DFT results

[PET-OMat-S (machine-learned potential)] Ru₅RhCo₁₀ [#21]: bulk modulus = 153 GPa
[PBEsol+DMFT] Ba3Nb2SnO9 [P-3m1]: largest lasting moment of a d shell in the paramagnet = 0.390 μB, largest instantaneous moment of a d shell = 1.501 μB, mass enhancement of the quasiparticles = 1.411
[DFT (PBEsol)] Y₂Co₈SiGe [#71]: net moment = 0.52 μB/atom
[MACE-MPA-0 (machine-learned potential)] TiMoTaC₃ [#156], -1% uniaxial strain along [0001]: energy relative to the unstrained cell = 1.417 meV/atom, uniaxial stress, positive in tension = -4.282 GPa